Computed values

RPBE//rev-vdW-DF2 predicts that the reaction CH3C(C)CH2* → CH2C(C)CH2* + H* on Al-terminated D023-ZrAl3(110) (remark: not checked against measurements) has a ΔEr (each adsorbed species calculated separately) of 0.09 eV. optB88-vdW//rev-vdW-DF2 gives the reaction Al(N(CH3)2)(acac)* → Al(acac)* + N(CH3)2* on Al/Cu-terminated θ-CuAl2(101) (acac: acetylacetonate) (remark: this method puts whole depositions too far uphill) a ΔEr (each adsorbed species calculated separately) of 0.68 eV. optB88-vdW//rev-vdW-DF2 gives decomposition of adsorbed CNH₂ to adsorbed NH₂ and adsorbed atomic carbon on Si-terminated Mo₅Si₃(110) (remark: not checked against measurements) a ΔEr (each adsorbed species calculated separately) of -0.02 eV. HSE06-D3(BJ)//r2SCAN+rVV10 with a ωB97M-V cluster correction gives the etch step (*Ge)GeH(OH)2 → *GeH + Ge(OH)2(g) (Ge(OH)2 leaving) on H/Ge(111) at a coverage of one H on every top-layer Ge atom (in-plane cell area of 1.25 nm²) (remark: not checked against measurements) a ΔE_rxn to the adsorbed (pre-desorption) products of 0.56 eV. r2SCAN+rVV10 predicts that the reaction Nb-O + HBr → Nb-Br + H-O of one molecule with one Nb-O bond in Nb₂O₅ in non-crystalline form (scission of a representative 1.94 Å bond, with 7 O around the attacked niobium and 2 Nb subtending 166° at the leaving oxygen) (remark: this method missed its lab check on reaction energies; a learned potential made the glass; other bonds change too; the search is unsure in glasses with a metal; the attacked bond doesn't fully break) has an energy of the product minus that of the free molecule plus the empty glass of 0.12 eV. rev-vdW-DF2 gives the reaction HI* → H* + I* on Ir(111) precovered with 7.8 CO per nm² (1.03 nm² cell) (remark: not checked against measurements; the layer rearranges into a higher form than its reference, and a lower one may exist; an adsorbed state may be short-lived) a ΔEr (each adsorbed species calculated separately) of -1.63 eV. r2SCAN+rVV10 gives the reaction O-H* + O-TiI3* → (O)2TiI2* + HI (later ligand exchange; following O-H* + TiI4 → O-TiI3* + HI; the grafted Ti is bonded to one O and one OH of the surface) on hydroxylated (001) surface of anatase TiO₂, bearing 4.7 terminal OH groups per square nanometre (surface supercell of 1.28 nm²) (remark: not checked against measurements) a reaction energy with products at infinite separation of 0.43 eV, a reaction energy with products still adsorbed of 0.13 eV and a desorption energy of the gas-phase product of 0.30 eV. RPBE//rev-vdW-DF2 predicts that the reaction AlH(Me-amd)* → Al(Me-amd)* + H* on Ni(111) (Me-amd: N,N'-dimethylacetamidinate) (remark: this method puts whole depositions too far uphill) has a ΔEr (each adsorbed species calculated separately) of -1.69 eV. rev-vdW-DF2 predicts that the reaction SiH2I2* → SiHI2* + H* on Si-terminated IrSi(011) (axes b < a < c) precovered with 2.5 CH2CHCH2 per nm² (A = 1.57 nm²) (remark: not checked against measurements; it may split as it lands; the layer rearranges into a higher form than its reference, and a lower one may exist) has a ΔEr (each adsorbed species calculated separately) of -1.78 eV. RPBE//rev-vdW-DF2 predicts that the reaction N2H4* → 2 NH2* on Mo(321) precovered with 3.6 N(CH3)2 per nm² (1.11 nm² cell) (remark: not checked against measurements) has a ΔEr (each adsorbed species calculated separately) of -2.96 eV. rev-vdW-DF2 gives the dissociation step *SiH₃CH₃ → *CH₃ + *SiH₃ on the (110) facet of CoSi₂ terminated by both Co and Si (remark: not checked against measurements) a ΔEr (each adsorbed species calculated separately) of -0.80 eV. r2SCAN+rVV10//rev-vdW-DF2 gives the reaction AlH(CH3)2* → AlH(CH3)* + CH3* on Al-terminated RuAl(100) precovered with 1.9 chd per nm² (1.61 nm² cell, chd: 1,3-cyclohexadiene) (remark: this method puts whole depositions too far uphill) a ΔEr (each adsorbed species calculated separately) of 0.67 eV. RPBE//rev-vdW-DF2 predicts that the reaction BCl* → B* + Cl* on Rh(100) (remark: not checked against measurements) has a ΔEr (each adsorbed species calculated separately) of -0.37 eV. RPBE//rev-vdW-DF2 predicts that the elementary step O₂* → 2O* on Ru(0001) in the presence of 2.9 PF₃* per nm² (A = 1.02 nm²) (remark: not checked against measurements; an adsorbed state may be short-lived) has a ΔEr (each adsorbed species calculated separately) of -3.44 eV. r2SCAN+rVV10//rev-vdW-DF2 gives Si₃H₈* dissociation to SiH₃SiHSiH₃* + H* on the Co/Si termination of CoSi(100), EtCp-precovered at 1.9 nm⁻² (A = 1.56 nm²) (remark: not checked against measurements; it may split as it lands; the slab's lower magnetic state isn't used) a ΔEr (each adsorbed species calculated separately) of -0.44 eV. HSE06-D3(BJ)//r2SCAN+rVV10 predicts that the reaction SiH2Cl* → SiHCl* + H* (decomposition of an adsorbed fragment; the group's H moves to a surface Si atom that is three or more bonds from its site, and its Si atom bonds to a surface Si atom that is two bonds from its site) at the two atoms of one dimer (Si-SiH2Cl and Si-Cl) on otherwise clean Si(001)-2×1 with one P atom replacing the atom at the nearest equivalent top site not bonded to the site (surface supercell of 2.36 nm²) (remark: not checked against measurements; a bare dimer is flat rather than buckled in some state; the reference surface relaxed to a lower form) has a reaction energy (negative = exothermic) of -0.45 eV and a reaction energy into the product at the optimal site identified of -0.80 eV. rev-vdW-DF2 gives the surface step Si₃H₈* → SiH₃SiHSiH₃* + H* on the Ni termination of δ-Ni₂Si(100) (cell axes b < a < c) covered beforehand with 2.9 CH₂CHCH₂ per nm² (A = 1.05 nm²) (remark: not checked against measurements; the layer rearranges into a higher form than its reference, and a lower one may exist; an adsorbate has partly split; it may split as it lands; an adsorbed state may be short-lived) a ΔEr (each adsorbed species calculated separately) of -0.13 eV. RPBE//r2SCAN+rVV10 predicts that the reaction O-H* + Hf(NMe2)4 → O-Hf(NMe2)3* + HNMe2 (first ligand exchange) on hydroxylated rutile SnO₂(110) with 4.7 terminal and 4.7 bridging OH groups per nm² (surface supercell of 1.29 nm²) (remark: not checked against measurements; charge probably enters the slab's conduction band, so it's sensitive to the k-mesh and method; sensitive to the slab's thickness) has an E_rxn (separated products vs. separated reactants) of -0.23 eV and a desorption energy of the gas-phase product of -0.27 eV. r2SCAN on r2SCAN+rVV10 geometries gives the reaction In-O + NH3 → In-NH2 + H-O of one molecule with one In-O bond in In₂O₃ in non-crystalline form (typical-bond average, N = 3) (remark: the same calculation in r2SCAN+rVV10 missed its lab check on reaction energies; a learned potential made the glass; the search is unsure in glasses with a metal; at some sites the attacked bond doesn't fully break; at some sites it includes a lasting rearrangement of the glass) an energy of the product minus that of the free molecule plus the empty glass of 2.04 eV. rev-vdW-DF2 on r2SCAN+rVV10 geometries gives the reaction Si-O + CH3OH → Si-OCH3 + H-O of one molecule with one Si-O bond in phosphosilicate glass with one P to eight Si (modelled as Si32P4O74) (at one 1.63 Å bond picked for a low transition state and for a low product, with the attacked Si bonded to 4 O, and the leaving O to 2 Si at an angle of 126° to the bond) (remark: the same calculation in r2SCAN+rVV10 missed its lab check on reaction energies; the glass is a bond-switching model) an energy of the product minus that of the free molecule plus the empty glass of -0.56 eV. HSE06-D3(BJ)//r2SCAN+rVV10 with a CCSD(T) cluster correction gives the reaction O-InEt2* + H2O → O-InEt(OH)* + C2H6 (co-reactant's ligand exchange; following O-H* + InEt3 → O-InEt2* + C2H6; the grafted In is bonded to one O and one OH of the surface) on α-cristobalite SiO2(101) with 4.9 single silanols per nm² (1.63 nm² cell) (remark: not checked against measurements) an energy of reaction ΔEr (reactants and products both separated) of -0.32 eV, a ΔE (separated reactants → adsorbed products, before desorption) of -0.63 eV and an E_des of the gas-phase product of 0.31 eV. rev-vdW-DF2//r2SCAN+rVV10 gives the reaction N2H4(g) → N2H3* + H* (dissociative adsorption; N2H3 goes to the In rest atom and H to the In adatom) at an adatom and the nearest rest atom (bare In and bare In) on clean In-adatom InN(0001)-(2×2) surface (surface supercell of 1.30 nm²) (remark: not checked against measurements; its electronic state is in doubt) an energy of the product relative to the separated reactants of -0.93 eV. RPBE//rev-vdW-DF2 predicts that the reaction Si2Cl6* → SiCl2SiCl3* + Cl* on Si-terminated C54-TiSi2(111) precovered with 8.8 Si per nm² (1.36 nm² cell) (remark: not checked against measurements) has a ΔEr (each adsorbed species calculated separately) of -0.51 eV. r2SCAN+rVV10//rev-vdW-DF2 predicts that the reaction HCHO* → HCO* + H* on N-terminated ε-TaN(10-11) (remark: not checked against measurements) has a ΔEr (each adsorbed species calculated separately) of -0.78 eV.